Calculated properties

Hf₂N₂TiZr (Pm), superlattice with 1/1 periodicity; PBEsol; near-Fermi-level density of states (DOS, window half-width ≈ 0.4 eV) 0.747 states/eV per atom
AgPtRh (P2/c), superlattice with 2/2 periodicity; rMS-RPBEl; near-Fermi-level density of states (DOS, window half-width ≈ 0.4 eV) 1.137 states/eV per atom